Simulation summary

## unsupported 3-cation-layer slab model of the brookite TiO2 (001) surface, indices in the a, b, c = 9.2, 5.4, 5.1 Å setting, adsorbate-free
r²SCAN+rVV10 results
remark: not checked against measurements; it may have no barrier to the lower form; only metastable; the k-mesh can miss a band edge
ionisation energy (mean of both faces): 6.91 eV
electron affinity (mean of both faces): 4.63 eV
calculated band gap (counting any surface states): 2.27 eV

## m-ZrO2 (-111) slab in vacuum (P21/c, 5 cation layers), with 2 adsorbed H2O per face in a 44 Å² surface unit cell
one-shot HSE06 on r²SCAN+rVV10 orbitals and geometries results
remark: this method missed its lab check; sensitive to the arrangement of H; the k-mesh can miss a band edge
ionisation energy (from the bulk band edge, mean of both faces): 7.35 eV

## a free-standing (101) film of 12 cation layers cut from polar orthorhombic (Pca21) Hf0.5Zr0.5O2, polar axis c, Hf and Zr in alternate planes, bare
one-shot HSE06 on r²SCAN+rVV10 orbitals and geometries results
remark: not checked against measurements; it may have no barrier to the lower form; only metastable; the k-mesh can miss a band edge
ionisation energy (polarization's positive face): 4.13 eV
ionisation energy (polarization's negative face): 7.48 eV
electron affinity (polarization's positive face): 1.45 eV
electron affinity (polarization's negative face): 4.80 eV
calculated band gap (counting any surface states): 2.68 eV

## a free-standing (010) film of 2 cation layers cut from polar orthorhombic (Pca21) HfO2, polar axis c, bare
HSE06 on r²SCAN+rVV10 geometries results
remark: not checked against measurements; the k-mesh can miss a band edge
ionisation energy (mean of both faces): 8.27 eV
electron affinity (mean of both faces): 3.20 eV
calculated band gap (counting any surface states): 5.07 eV

## a free-standing (0001) film of 4 cation layers cut from hexagonal (P-3m1) La2O3, indexed on a 3.9 × 3.9 × 6.1 Å cell, at +2% biaxial strain, bare
one-shot HSE06 on r²SCAN+rVV10 orbitals and geometries results
remark: not checked against measurements; the k-mesh can miss a band edge
ionisation energy (mean of both faces): 6.17 eV
electron affinity (mean of both faces): 1.04 eV
calculated band gap (counting any surface states): 5.13 eV

## β-Ga2O3(001) slab in vacuum (3 cation layers, bulk space group C2/m), indices in the a, b, c = 12.2, 3.0, 5.8 Å setting, adsorbate-free
HSE06 on r²SCAN+rVV10 geometries results
remark: not checked against measurements; it may have no barrier to the lower form; only metastable; the k-mesh can miss a band edge
ionisation energy (face with the higher vacuum level): 7.89 eV
ionisation energy (face with the lower vacuum level): 7.77 eV
electron affinity (face with the higher vacuum level): 5.40 eV
electron affinity (face with the lower vacuum level): 5.28 eV
calculated band gap (counting any surface states): 2.49 eV